Calculated properties

Calculations on the (111) surface of Sr2Rh in Fm-3m (8.3 Å film) with r2SCAN+D3(BJ) yield a work function Φ of 2.36 eV.
With HSE06 hybrid DFT, we obtain for the (101) surface of Nb4CoAs in P4/mcc (5.9 Å film) a work function Φ of 3.93 eV.
Calculations on the (1 1 0) facet of AuBa8In2 in C2/m, No. 12 (11.2 Å slab) with DFT (PBEsol) yield a work function Φ of 2.47 eV.
With r2SCAN meta-GGA, we obtain for the (010) surface of La5FeAg2 in Pbam (12.2 Å film) a work function Φ of 3.04 eV.
Calculations on the (1 0 1) facet of Cu4PtRh in P4/mmm, No. 123 (10.5 Å slab) with SCAN+rVV10 yield a work function Φ of 4.86 eV.
With r2SCAN meta-GGA, we obtain for the (3 1 1) facet of L12 GaPu3 (8.0 Å slab) (remark: not the ground state) a work function Φ of 2.90 eV.
Calculations on a sheet of SbP in R3m (3 layers) with DFT-LDA (remark: doubtful) yield a work function Φ of 4.13 eV.
Calculations on the (1 1 0) facet of NbO in Pm-3m, No. 221 (9.9 Å slab) with optB88-vdW yield a work function Φ of 3.42 eV.
Calculations on a nanosheet of Cl4KOOs in C2/m, No. 12 (2L) with rVV10 yield a work function Φ of 6.93 eV.
With TASK, we obtain for the (1 0 1) facet of Ge2W in I4/mmm, No. 139 (9.2 Å slab) a work function Φ of 4.74 eV.
Calculations on a nanosheet of Cr2PdTe6 with DFT (PBEsol) yield a work function Φ of 4.88 eV.
With DFT-LDA, we obtain for the (11-20) facet of InSbSn in R3m, No. 160 (8.5 Å slab) a work function Φ of 4.54 eV.
With BEEF-vdW, we obtain for the (1 1 0) facet of Ba2MgSr in P4mm, No. 99 (6.0 Å slab) a work function Φ of 2.60 eV.
Calculations on the (1 1 0) facet of Nb5Ru in P4/mmm, No. 123 (6.8 Å slab) with HISS yield a work function Φ of 4.60 eV.
Calculations on the (11-20) facet of Cl6RbW in R-3m, No. 166 (14.2 Å slab) with MS-PBEl yield a work function Φ of 5.10 eV.
Calculations on the (11-20) facet of Ga2Ge2La in P-3m1, No. 164 (8.8 Å slab) with DFT (PBEsol) yield a work function Φ of 3.73 eV.
Calculations on the (110) surface of ZrTiFe2 in P4/mmm (8.5 Å film) with HSE12s yield a work function Φ of 4.34 eV.
With r2SCAN meta-GGA, we obtain for the (1 1 0) facet of AgMg2Ni in Fm-3m, No. 225 (8.9 Å slab) a work function Φ of 4.01 eV.
With TM, we obtain for the (1 0 0) facet of NaO3Os in Pnma, No. 62 (10.7 Å slab) a work function Φ of 5.04 eV.
With DFT (PBEsol), we obtain for the (1 1 0) facet of Ni4PdSc5 in P4/mmm, No. 123 (4.5 Å slab) a work function Φ of 3.31 eV.
With HSE06 hybrid DFT, we obtain for the (1 0 0) facet of BiGaSn in I4mm, No. 107 (12.0 Å slab) a work function Φ of 4.05 eV.
Calculations on a thin (100)-oriented layer of MgPSn (film thickness ~9 Å, plane indexed on the ordered lattice, In replacing the outermost Mg atoms) with DFT (PBEsol) yield a work function Φ of 4.32 eV.
Calculations on the (1 1 0) facet of AuCaPtSr in F-43m, No. 216 (10.2 Å slab) with r2SCAN meta-GGA yield a work function Φ of 2.47 eV.
Calculations on the (10-10) facet of Rh3SiY2 in P63/mmc, No. 194 (4.7 Å slab) with DFT (PBEsol) yield a work function Φ of 3.35 eV.